RPBE//rev-vdW-DF2 gives C2H5 on the Ru(0001) surface at a 2,4-dimethylpentadienyl precoverage of 1.3 nm⁻² (1.59 nm² cell, dmpd: 2,4-dimethylpentadienyl) (remark: the same calculation in rev-vdW-DF2 missed its lab check on clean surfaces) a ΔE_form (ref. CH4(g) and H2(g)) of 1.86 eV.

HSE06 on r2SCAN geometries predicts that an O atom (bonded to 3 Ga; 3.31 Å from the defect) at interstitial H (charge -1; as H on metal; nearest metals Ga at 1.5 Å, In at 2.7 Å, Ga at 2.8 Å, Ga at 3.5 Å and Ga at 3.6 Å) in a-InGaO (In:Ga = 1:2) (remark: such values missed their lab check; a learned potential made the glass; usually not the lowest form at this charge; includes a lasting rearrangement of the glass) has a ¹⁷O quadrupole coupling constant (C_Q) of 5.13 MHz.